Simulation summary

r2SCAN run on YPt3Ga3 (R-3, no. 148) finished: EFG V_zz (Y) = 2.28 ×10²¹ V/m², electric field gradient asymmetry η at the yttrium nucleus = 0.00, EFG V_zz (Ga) = 7.61 ×10²¹ V/m², electric field gradient asymmetry η at the gallium nucleus = 0.29, abs(C_Q) for Ga = 31.5 MHz, highest ν_NQR(Ga) = 16.0 MHz
r²SCAN+rVV10 run on Cs2SnIBrCl2 (I4mm, no. 107) finished: mean atoms-in-molecules (AIM) basin volume for Cs = 40.4 Å^3, mean atoms-in-molecules (AIM) basin volume for Sn = 21.6 Å^3, mean atoms-in-molecules (AIM) basin volume for I = 58.5 Å^3, mean atoms-in-molecules (AIM) basin volume for Br = 47.6 Å^3, mean atoms-in-molecules (AIM) basin volume for Cl = 32.1 Å^3